Simulation summary

* Ba₂SbVO₆ in P4/mmm, No. 123, magnetic moments reversed on every other (110) plane: DFT-PBE (remark: doubtful: the average over energy may be far from the value at the Fermi level itself, and can even change the other way) density of states N(E) averaged over approximately EF ± 0.4 eV 0.334 states/eV per atom
* As₂InB₃N₆ in P3m1, No. 156: r2SCAN+D3(BJ) density of states N(E) averaged over approximately EF ± 0.4 eV 0.206 states/eV per atom
* Ta3Ni2Si in Fd-3m, at 2.5 GPa: DFT-PBEsol (remark: doubtful: the average over energy may be far from the value at the Fermi level itself, and can even change the other way) density of states N(E) averaged over approximately EF ± 0.4 eV 0.833 states/eV per atom
* Co in Fm-3m: DFT (LDA) (remark: doubtful) density of states N(E) averaged over approximately EF ± 0.4 eV 2.256 states/eV per atom
* half-Heusler MnPdSb, magnetic moments reversed on every other (111) plane: AM05 density of states N(E) averaged over approximately EF ± 0.4 eV 0.535 states/eV per atom, largest on-site spin moment 4.187 μ_B; vs lab value: MnPdSb (half-Heusler, F-43m): ordered moment 3.95 μB (for Mn, spin moment only, XMCD sum rules)
* Zr₄Nb₂C₃N₃ in P3̄m1, No. 164, +3.6% strain applied along the [112̄0] axis: DFT-PBEsol density of states N(E) averaged over approximately EF ± 0.4 eV 0.302 states/eV per atom, E(ε) − E(0) 18.63 meV per atom, uniaxial tensile stress (negative in compression) 13.71 GPa
* In₂GaPSb₂ in C2/m, No. 12: DFT-PBE density of states N(E) averaged over approximately EF ± 0.4 eV 0.350 states/eV per atom
* W₃MoGeSi₇ in Pm, No. 6, (010) plane strained biaxially by -3%, remaining dimensions unchanged: DFT-PBEsol density of states N(E) averaged over approximately EF ± 0.4 eV 0.116 states/eV per atom, E(ε) − E(0) 51.07 meV per atom, mean biaxial stress (tension positive) -21.73 GPa
* CoNi₂Si₆ in Cmmm, No. 65: revPBE (remark: doubtful) density of states N(E) averaged over approximately EF ± 0.4 eV 0.149 states/eV per atom
* Ag2CuIn in P3m1: DFT-r2SCAN density of states N(E) averaged over approximately EF ± 0.4 eV 0.288 states/eV per atom
* Co₂Ni₆Si₃Ge in P3m1, No. 156, under an applied pressure of 15 GPa: DFT-PBEsol density of states N(E) averaged over approximately EF ± 0.4 eV 0.584 states/eV per atom
* NbTi₃O₈ in P2/m, No. 10: RPBE (remark: doubtful) density of states N(E) averaged over approximately EF ± 0.4 eV 0.343 states/eV per atom
* PtBi₂ in Pa3̄, No. 205, at the lattice parameters of PtSb₂: DFT-r2SCAN density of states N(E) averaged over approximately EF ± 0.4 eV 0.235 states/eV per atom
* LiZn₂O₃ in C2/c, No. 15, -2.4% axial strain along [010] at fixed cross-section: DFT-r2SCAN (remark: doubtful) density of states N(E) averaged over approximately EF ± 0.4 eV 0.551 states/eV per atom
* B2 TiZn, relaxed from Pmma: DFT-PBE density of states N(E) averaged over approximately EF ± 0.4 eV 0.761 states/eV per atom, Voigt–Reuss–Hill shear modulus 50.97 GPa, Hill-averaged Young's modulus 133.2 GPa, stiffness matrix element C11 138.9 GPa, stiffness matrix element C12 103.0 GPa, stiffness matrix element C44 99.33 GPa
* RuMoWTiO₈ in Pm, No. 6: DFT-PBEsol density of states N(E) averaged over approximately EF ± 0.4 eV 0.427 states/eV per atom, spin polarization near EF 6.56 %